Simulation summary

With r²SCAN+rVV10, we obtain for the reaction H(surface) + HCl(g) → Cl(surface) + H2(g) on Ge(110), with one H on each top Ge atom, after replacing 8.8 H per nm² by Cl (1.36 nm² cell) (remark: this method missed its lab check on metals) a mean differential reaction energy over the range from zero to this coverage of -0.49 eV and a ΔEr averaged over the coverage interval starting at 6.6 nm⁻² and ending at this coverage of -0.21 eV. With r²SCAN+rVV10, we obtain for the reaction HBr(g) → Br(surface) + 1/2 H2(g) on Rh(111) slab, initially bare, with Br surface coverage of 16.1 atoms per square nanometre (0.75 nm² cell) (remark: this method missed its lab check; a rebuilt layer, which a real surface needn't reach; r2SCAN+rVV10's magnetism here may be an artefact) a mean differential reaction energy over the range from zero to this coverage of -0.73 eV. Calculations on the reaction H2O(g) → O(surface) + H2(g) on Au(111) slab, initially bare, with O surface coverage of 3.4 atoms per square nanometre (0.87 nm² cell) with rev-vdW-DF2//r²SCAN+rVV10 (remark: r2SCAN+rVV10 missed its lab check; a rebuilt layer, which a real surface needn't reach) yield a mean differential reaction energy over the range from zero to this coverage of 2.31 eV. Calculations on the reaction HCl(g) → HCl(surface, split or whole) on GaN(10-10), with one OH on each top Ga and one H on each top N, after adsorbing 4.1 HCl per nm² (0.99 nm² cell) with r²SCAN+rVV10 (remark: not checked against measurements; a rebuilt layer, which a real surface needn't reach) yield a mean differential reaction energy over the range from zero to this coverage of -1.20 eV and a ΔEr averaged over the coverage interval starting at 2.0 nm⁻² and ending at this coverage of -1.17 eV. Calculations on the reaction S(g) → S(surface) on S-covered ZrN(100) at a coverage of 9.5 S atoms/nm², starting from the clean surface (0.84 nm² cell) with RPBE//r²SCAN+rVV10 (remark: not checked against measurements; a rebuilt layer, which a real surface needn't reach; the slab may be too thin) yield a mean differential reaction energy over the range from zero to this coverage of -4.06 eV. Calculations on the reaction I(g) → I(surface) on I-covered Si(111) at 5.2 I atoms/nm², starting from the clean (2×2) reconstruction with adatoms and rest atoms (1.53 nm² cell) with r²SCAN+rVV10 (remark: this method missed its lab check on metals; a rebuilt layer, which a real surface needn't reach) yield a mean differential reaction energy over the range from zero to this coverage of -3.00 eV. With rev-vdW-DF2//r²SCAN+rVV10, we obtain for the reaction O(surface) + 2 HCl(g) → 2 Cl(surface) + H2O(g) on SrO-terminated tetragonal SrTiO₃ (001), bare before modification, with 5.0 O/nm² substituted by 2 Cl each (1.21 nm² cell) (remark: not checked against measurements; a rebuilt layer, which a real surface needn't reach) a mean differential reaction energy over the range from zero to this coverage of -2.33 eV and a ΔEr averaged over the coverage interval starting at 2.5 nm⁻² and ending at this coverage of -1.76 eV. With RPBE//r²SCAN+rVV10, we obtain for the reaction F(g) → F(surface) on Ru(10-10) slab, initially bare, with F surface coverage of 17.4 atoms per square nanometre (0.92 nm² cell) (remark: r2SCAN+rVV10 missed its lab check; a rebuilt layer, which a real surface needn't reach; its electronic state is in doubt; r2SCAN+rVV10's magnetism here may be an artefact) a mean differential reaction energy over the range from zero to this coverage of -3.40 eV.